Computed values

r2SCAN+rVV10 run on clean Ru(0001), reaction [C4H7O]* + Hf(MeCp)2Me(OMe) → Me* + [C4H7O]Hf(MeCp)2(OMe)* (Hf(MeCp)2Me(OMe) = methoxo(methyl)bis(methylcyclopentadienyl)hafnium) at a full inhibitor layer of butanal (bound by butanal → C4H7O* + ½ H2; 3.8 per nm²), 1.57 nm² surface unit cell (remark: an unconfirmed saddle) finished: Bader charge of the reacting Ru atom at the transition state = 0.25 e, Bader charge of the reacting O atom at the transition state = -1.14 e, Bader charge of the reacting Hf atom at the transition state = 2.24 e, Bader charge of the reacting C atom at the transition state = -0.45 e